Formula	System	Functional	Remark	Chemical shift ΔEb of the chlorine 2p3/2 binding energy relative to chlorine bonded to silicon in SiH3Cl vapour [eV]	Initial-state contribution to the Cl 2p3/2 core-level shift relative to Cl bonded to Si in gas-phase SiH3Cl [eV]	Final-state relaxation contribution to the Cl 2p3/2 chemical shift from chlorine bonded to silicon in the free SiH3Cl molecule [eV]
amorphous HfO2 with 6.7 OH groups/nm²	Cl atom (bonded to Si; accepting 2 H bonds from O) of intact adsorbed SiH3Cl, areal coverage of 0.84 per square nanometer	r²SCAN ΔSCF on r²SCAN+rVV10 geometries	not checked against measurements; one small patch, and a learned potential made the glass; at best metastable, as a reacted form is lower	-3.51	-1.83	-1.68